First-principles data

We ran r2SCAN on monoclinic YFe3Al9 in C2/m and found that its net moment is 0.37 μB/atom.

When hexagonal Ti2SbP in P63/mmc is calculated with r2SCAN, the net moment is 0.00 μB/atom.

When triclinic CoSeO4·5H2O in P-1 is calculated with r²SCAN+rVV10 (remark: the magnetic order is undecided), the net moment is 0.14 μB/atom.

We ran r2SCAN on orthorhombic Ti3WMo2B4 in Amm2 and found that its net moment is 0.00 μB/atom.

When monoclinic LaIn3S6 in P21/m is calculated with r²SCAN+rVV10, the net moment is 0.00 μB/atom.

When orthorhombic La4Ni3Zn in Pmm2 is calculated with r2SCAN, the net moment is 0.00 μB/atom.

When Rb2CoPd2S4 in Fmmm is calculated with HSE06 (remark: the magnetic order is undecided), the net moment is 0.00 μB/atom.

We ran r2SCAN on chalcopyrite lithium gallium telluride and found that its net moment is 0.00 μB/atom.